Q: What does r2SCAN on r2SCAN+rVV10 geometries give for one H2 molecule in a-Y2O3 (at one cell's bottleneck, in a ring of 4 Y and 4 O atoms, centred 1 Å from the nearest atom of the undisturbed glass, closest contact H to O 1.61 Å) (remark: not checked against measurements; a learned potential made the glass; bonds of the glass change; for the intact gas, which may also react with the glass)?
A: The barrier to permeation (highest point of the easiest path through the glass, relative to the free gas) is 1.63 eV and the barrier to diffusion (highest point of the easiest path through the glass, relative to the lowest site) is 1.26 eV.